We ran HSE on a substitutional zinc impurity at the aluminum site in sapphire (alumina) (net spin 1 μB at charge 0 and 0 μB at charge -1) (remark: such values missed their lab check) and found that its Franck–Condon shift d_FC in charge state 0, from the geometry of charge state -1 is 0.78 eV, its Huang–Rhys factor on the q = 0 potential energy surface, starting from the q = -1 structure is 11, its 1D effective phonon energy ħΩ, charge 0, 0/-1 CCD is 51 meV, its Franck–Condon shift d_FC in charge state -1, from the geometry of charge state 0 is 0.90 eV, its Huang–Rhys factor on the q = -1 potential energy surface, starting from the q = 0 structure is 13 and its 1D effective phonon energy ħΩ, charge -1, 0/-1 CCD is 56 meV. We ran DD-r2SCAN on a sulfur–vacancy defect pair (S_N–Va_Ga) in wurtzite gallium nitride [P63mc, No. 186] (net spin 1 μB at charge -1 and 0 μB at charge -2) (remark: such values missed their lab check) and found that its Franck–Condon shift d_FC in charge state -1, from the geometry of charge state -2 is 0.62 eV, its Huang–Rhys factor on the q = -1 potential energy surface, starting from the q = -2 structure is 14, its 1D effective phonon energy ħΩ, charge -1, -1/-2 CCD is 38 meV, its Franck–Condon shift d_FC in charge state -2, from the geometry of charge state -1 is 0.66 eV, its Huang–Rhys factor on the q = -2 potential energy surface, starting from the q = -1 structure is 14 and its 1D effective phonon energy ħΩ, charge -2, -1/-2 CCD is 41 meV. When a substitutional aluminum impurity at the silicon site in 4H-silicon carbide (on the hexagonal site of Si, net spin 1 μB at charge 0 and 0 μB at charge -1) is calculated with HISS (remark: from an extrapolated curve; such values missed their lab check), the Franck–Condon shift d_FC in charge state 0, from the geometry of charge state -1 is 0.39 eV and the Huang–Rhys factor on the q = 0 potential energy surface, starting from the q = -1 structure is 6.1. We ran HSE on a silicon–hydrogen defect pair (Si_N–H_i) in β-silicon nitride (on the N site with 3 Si neighbours at a mean 1.74 Å, net spin 1 μB at charge +1 and 0 μB at charge 0) (remark: one charge is never the lowest (negative U); such values missed their lab check) and found that its Franck–Condon shift d_FC in charge state +1, from the geometry of charge state 0 is 1.17 eV, its Huang–Rhys factor on the q = +1 potential energy surface, starting from the q = 0 structure is 23, its 1D effective phonon energy ħΩ, charge +1, +1/0 CCD is 45 meV, its Franck–Condon shift d_FC in charge state 0, from the geometry of charge state +1 is 1.40 eV, its Huang–Rhys factor on the q = 0 potential energy surface, starting from the q = +1 structure is 28 and its 1D effective phonon energy ħΩ, charge 0, +1/0 CCD is 45 meV. When substitutional cadmium in diamond cubic silicon (net spin 2 μB at charge 0 and 1 μB at charge -1) is calculated with r²SCAN (remark: the spin is unsure; such values missed their lab check), the Franck–Condon shift d_FC in charge state 0, from the geometry of charge state -1 is 0.07 eV, the Huang–Rhys factor on the q = 0 potential energy surface, starting from the q = -1 structure is 3.9, the 1D effective phonon energy ħΩ, charge 0, 0/-1 CCD is 17 meV, the Franck–Condon shift d_FC in charge state -1, from the geometry of charge state 0 is 0.06 eV, the Huang–Rhys factor on the q = -1 potential energy surface, starting from the q = 0 structure is 2.7 and the 1D effective phonon energy ħΩ, charge -1, 0/-1 CCD is 21 meV. When a substitutional zinc impurity at the gallium site in monoclinic gallium oxide (on the Ga site with 4 O neighbours at a mean 1.84 Å, net spin 1 μB at charge 0 and 0 μB at charge -1, in a metastable form at charge -1) is calculated with DD-r2SCAN (remark: such values missed their lab check), the Franck–Condon shift d_FC in charge state 0, from the geometry of charge state -1 is 1.23 eV, the Huang–Rhys factor on the q = 0 potential energy surface, starting from the q = -1 structure is 33, the 1D effective phonon energy ħΩ, charge 0, 0/-1 CCD is 31 meV, the Franck–Condon shift d_FC in charge state -1, from the geometry of charge state 0 is 1.44 eV, the Huang–Rhys factor on the q = -1 potential energy surface, starting from the q = 0 structure is 35 and the 1D effective phonon energy ħΩ, charge -1, 0/-1 CCD is 37 meV. When a substitutional scandium impurity at the zinc site in zinc-blende ZnS (net spin 0 μB at charge +1 and 1 μB at charge 0) is calculated with r²SCAN (remark: such values missed their lab check), the Franck–Condon shift d_FC in charge state +1, from the geometry of charge state 0 is 0.29 eV, the Huang–Rhys factor on the q = +1 potential energy surface, starting from the q = 0 structure is 9.7, the 1D effective phonon energy ħΩ, charge +1, +1/0 CCD is 27 meV, the Franck–Condon shift d_FC in charge state 0, from the geometry of charge state +1 is 0.23 eV, the Huang–Rhys factor on the q = 0 potential energy surface, starting from the q = +1 structure is 7.9 and the 1D effective phonon energy ħΩ, charge 0, +1/0 CCD is 26 meV. We ran HISS on N on O's site next to a vacancy of O in monoclinic HfO2 [P21/c] (on the O site with 4 Hf neighbours at a mean 2.20 Å and the O site with 4 Hf neighbours at a mean 2.20 Å, net spin 1 μB at charge 0 and 0 μB at charge -1, in a metastable form at charge 0) (remark: such values missed their lab check) and found that its Franck–Condon shift d_FC in charge state 0, from the geometry of charge state -1 is 1.03 eV, its Huang–Rhys factor on the q = 0 potential energy surface, starting from the q = -1 structure is 30, its 1D effective phonon energy ħΩ, charge 0, 0/-1 CCD is 28 meV, its Franck–Condon shift d_FC in charge state -1, from the geometry of charge state 0 is 1.01 eV, its Huang–Rhys factor on the q = -1 potential energy surface, starting from the q = 0 structure is 29 and its 1D effective phonon energy ħΩ, charge -1, 0/-1 CCD is 28 meV. We ran DD-r2SCAN on a substitutional nitrogen impurity at the oxygen site in m-zirconia (on the O site with 3 Zr neighbours at a mean 2.09 Å, net spin 0 μB at charge +1 and 1 μB at charge 0) (remark: one charge is never the lowest (negative U); a lower electronic state was found; such values missed their lab check) and found that its Franck–Condon shift d_FC in charge state +1, from the geometry of charge state 0 is 2.41 eV. We ran r²SCAN on a substitutional sulfur impurity at the oxygen site in ordered Hf0.5Zr0.5O2 [Pc, No. 7] (on the O site with 2 Hf + 1 Zr neighbours at a mean 2.11 Å, net spin 0 μB at charge +2 and 1 μB at charge +1, in a metastable form at charge +1) (remark: one charge is never the lowest (negative U); such values missed their lab check) and found that its Franck–Condon shift d_FC in charge state +2, from the geometry of charge state +1 is 1.92 eV and its Franck–Condon shift d_FC in charge state +1, from the geometry of charge state +2 is 2.76 eV. We ran DD-r2SCAN on P on Ge's site in alpha-quartz GeO2 [P3121] (net spin 1 μB at charge 0 and 0 μB at charge -1) (remark: one charge is never the lowest (negative U); such values missed their lab check) and found that its Franck–Condon shift d_FC in charge state 0, from the geometry of charge state -1 is 1.37 eV, its Huang–Rhys factor on the q = 0 potential energy surface, starting from the q = -1 structure is 46, its 1D effective phonon energy ħΩ, charge 0, 0/-1 CCD is 25 meV, its Franck–Condon shift d_FC in charge state -1, from the geometry of charge state 0 is 1.40 eV, its Huang–Rhys factor on the q = -1 potential energy surface, starting from the q = 0 structure is 45 and its 1D effective phonon energy ħΩ, charge -1, 0/-1 CCD is 27 meV. When a substitutional antimony impurity at the nitrogen site in wurtzite aluminum nitride (net spin 0 μB at charge +6 and 1 μB at charge +5) is calculated with DD-r2SCAN (remark: one charge is never the lowest (negative U); an unsure charge correction; such values missed their lab check), the Franck–Condon shift d_FC in charge state +6, from the geometry of charge state +5 is 1.12 eV, the Huang–Rhys factor on the q = +6 potential energy surface, starting from the q = +5 structure is 31, the 1D effective phonon energy ħΩ, charge +6, +6/+5 CCD is 31 meV, the Franck–Condon shift d_FC in charge state +5, from the geometry of charge state +6 is 1.17 eV, the Huang–Rhys factor on the q = +5 potential energy surface, starting from the q = +6 structure is 34 and the 1D effective phonon energy ħΩ, charge +5, +6/+5 CCD is 30 meV. We ran r²SCAN on an indium-on-phosphorus antisite defect in cubic indium phosphide [F-43m, No. 216] (net spin 2 μB at charge +2 and 3 μB at charge +1) (remark: the spin is unsure; from an extrapolated curve; such values missed their lab check) and found that its Franck–Condon shift d_FC in charge state +2, from the geometry of charge state +1 is 0.16 eV and its Huang–Rhys factor on the q = +2 potential energy surface, starting from the q = +1 structure is 14. We ran DD-r2SCAN on Be on Ga's site next to a vacancy of Ga in zinc-blende GaAs [F-43m] (net spin 2 μB at charge -2 and 1 μB at charge -3) (remark: the pair isn't bound at some charges; from an extrapolated curve; such values missed their lab check) and found that its Franck–Condon shift d_FC in charge state -2, from the geometry of charge state -3 is 0.12 eV and its Huang–Rhys factor on the q = -2 potential energy surface, starting from the q = -3 structure is 11. We ran HISS on C on O's site next to interstitial H in bixbyite In2O3 [Ia-3] (net spin 0 μB at charge +3 and 1 μB at charge +2, in a metastable form at charge +3) (remark: it has rearranged away from the named sites; one charge is never the lowest (negative U); such values missed their lab check) and found that its Franck–Condon shift d_FC in charge state +3, from the geometry of charge state +2 is 1.38 eV, its Huang–Rhys factor on the q = +3 potential energy surface, starting from the q = +2 structure is 54, its 1D effective phonon energy ħΩ, charge +3, +3/+2 CCD is 23 meV, its Franck–Condon shift d_FC in charge state +2, from the geometry of charge state +3 is 1.43 eV, its Huang–Rhys factor on the q = +2 potential energy surface, starting from the q = +3 structure is 45 and its 1D effective phonon energy ħΩ, charge +2, +3/+2 CCD is 29 meV.